amorphous phase of In-Ga-Zn-O with 3:2:1 cation stoichiometry, O atom (bonded to 1 In, 1 Ga and 1 Zn; 2.81 Å from the defect) at interstitial H (charge -1; as H on metal; nearest metals In at 1.9 Å, In at 1.9 Å, Zn at 2.7 Å, In at 3.2 Å and In at 3.3 Å) | LAK on r2SCAN geometries (remark: such values missed their lab check; a learned potential made the glass; usually not the lowest form at this charge) | electric quadrupole coupling constant C_Q of the O-17 nucleus 4.21 MHz